formula  symmetry  system  method  remark  result
gaseous Si(NsBu2)⁺  -  singlet, cation of: (di-sec-butylamido)silicon  ωB97X-D3(BJ)  -  ZPE 6.920 eV
bare Cu(111) slab  -  reaction RuO4 → RuO3* + O* at a full inhibitor layer of acetylacetone (enol) (bound by Hacac → C5H7O2* + ½ H2; 2.7 per nm²), 1.48 nm² cell  r2SCAN+rVV10  the inhibitors move aside, over an unknown barrier  partial charge of the reacting Ru atom at the transition state from Bader analysis 1.52 e; partial charge of the reacting O atom at the transition state from Bader analysis -1.06 e
gas-phase dissociative electron attachment e⁻ + AlCl3(NHMe2) → AlCl3⁻ + HNMe2  -  -  B2GP-PLYP-D3(BJ)//ωB97X-D3(BJ)  not checked against measurements  thermodynamic energy threshold E_thr at 0 K 0.58 eV
TlMg2  P-62m, no. 189  r2SCAN structure  r2SCAN + SOC  -  ballistic-limit conductance per cross-sectional area, current crossing the (0001) plane 0.522 ×10¹⁵ S/m²; ballistic-limit conductance per cross-sectional area, current crossing the (10-10) plane 0.373 ×10¹⁵ S/m²; ballistic-limit conductance per cross-sectional area, current crossing the (11-20) plane 0.364 ×10¹⁵ S/m²; ballistic-limit conductance per cross-sectional area, current crossing the (10-11) plane 0.525 ×10¹⁵ S/m²
SiMe3(NEt2) adsorbed on hydroxylated monoclinic ZrO2(-111), with 4.5 bridging OH per nm²  -  coverage 0.75 per nm², intact  HSE06-D3//r2SCAN+rVV10  not checked against measurements  binding energy to the surface (negative if bound) -1.10 eV
gaseous SbOBr⁻  -  doublet, anion of: bromooxoantimony  ωB97X-D3(BJ)  -  ZPE 0.072 eV
Ge(001)-2×1 with all other surface sites capped by H  -  band of the rock of GeH3 bonded to Ge (2 modes per cell) at the reacting site before the step GeH3* → GeH* + H2(g) (at the two atoms of one dimer (Ge-GeH3 and Ge-H)), 2.6 nm² cell  r2SCAN+rVV10  -  harmonic freq. (intensity-weighted avg.) 449 cm-1; vibrational wavenumber in the harmonic approximation with hydrogen exchanged for deuterium 330 cm-1
pair of neutral Mg and Al atoms in vacuum  -  lowest electronic state found, spin-unrestricted  scalar-relativistic r2SCAN  -  expectation value of S² at a separation of 0.35 Å 0.76; expectation value of S² at a separation of 0.4 Å 0.76; expectation value of S² at a separation of 0.45 Å 0.76; expectation value of S² at a separation of 0.5 Å 0.76; expectation value of S² at a separation of 0.6 Å 0.77; expectation value of S² at a separation of 0.7 Å 3.75
amorphous In-Ga-Zn oxide (In:Ga:Zn = 1:3:2)  -  O atom (neighbours Ga at 1.86 Å (which has 5 O), Zn at 2.00 Å (5 O), In at 2.20 Å (6 O), Zn at 2.40 Å (4 O); 2.91 Å from the defect) at interstitial H (charge -1; as H on metal; nearest metals Zn at 1.6 Å, Ga at 2.2 Å, Zn at 2.7 Å, Ga at 2.9 Å and In at 3.0 Å)  HSE06 ΔSCF on r2SCAN geometries  not checked against measurements; a learned potential made the glass; usually not the lowest form at this charge; without the cell's charged background, about 0.2 eV higher per unit of positive charge  oxygen 1s core-level binding energy minus its mean value in the film without defects -0.11 eV
substitutional F at the O site in a-InGaZnO with In:Ga:Zn = 5:1:6  -  charge +1, as a fluoride ion, with F bonded to Ga at 1.86 Å, Zn at 2.01 Å  DFT (r2SCAN)  a learned potential made the glass  largest harmonic vibrational wavenumber with only the defect atoms free to move 479 cm-1; Bader charge on that F atom -0.79 e
Al4NiLu  Cmcm, no. 63  r2SCAN structure, axes a < c < b  HSE06 + Boltzmann transport with a constant relaxation time  the same calculation in r2SCAN missed its lab check on Hall coefficients for a constant mean free path; so anisotropic that a polycrystal's value can lie far from the mean  ordinary low-field Hall coefficient RH for B ∥ a at 295 K (negative for electrons) 1.54 ×10⁻¹⁰ m³/C; low-field Hall coefficient R0 for H ∥ b at T = 295 K 1.14 ×10⁻¹⁰ m³/C; ordinary part of the weak-field Hall coefficient at 295 K for H//c (RH < 0 if electron-like) 0.627 ×10⁻¹⁰ m³/C; direction-averaged ordinary low-field Hall coefficient RH at 295 K (negative for electrons) 1.10 ×10⁻¹⁰ m³/C
CC(O)O(ads) → CO2(ads) + C(ads) on Ir(211)  -  -  harmonic transition-state theory on optB88-vdW//rev-vdW-DF2  the same calculation in rev-vdW-DF2 missed its lab check on barriers  log10(kf/s⁻¹) at 200 °C 3.1; log10(kf/s⁻¹) at 300 °C 5.0; log10(kf/s⁻¹) at 400 °C 6.4; base-10 logarithm of the per-site reverse rate constant in s⁻¹ at 300 °C and unit coverages 3.4
Mg substituting for one Al atom at a depth of 4.7 Å in Al-terminated θ-CuAl2(001)  -  -  RPBE on rescaled rev-vdW-DF2 geometries  the same calculation in rev-vdW-DF2 missed its lab check on pure metals  ΔE_sub (Mg from Mg(s), Al to Al(s)) 0.05 eV
gas-phase protolysis Pt(CH3)3Cp + HCOOH → Pt(HCOO)(CH3)2Cp + CH4  -  -  PW6B95-D3(BJ)//ωB97X-D3(BJ)  the same calculation in ωB97M-V missed its lab check on transition metals' reaction enthalpies  ΔH_rxn at 298 K -33.1 kJ/mol
Pca2₁ ZrO2 with Ce on 12.5% of cation sites, the dopants filling neighbouring cation planes one after another along a  -  stress-free, Zr28Ce4O64 cell, uniform polarization reversal with oxygen crossing the cation planes, through Pbcm  DFT (r2SCAN)  the same calculation in r2SCAN+rVV10 missed its lab check; real films switch at far lower fields  theoretical intrinsic coercivity from the steepest slope of the polarization-reversal path, forward 13.2 MV/cm; Ec (intrinsic, max. path slope, backward) 13.2 MV/cm
the gas-phase dissociative ionization e⁻ + IrCl2Br → IrCl2⁺ + Br + 2 e⁻  -  -  B2GP-PLYP-D3(BJ)//ωB97X-D3(BJ)  not checked against measurements  thermodynamic energy threshold E_thr at 0 K 11.99 eV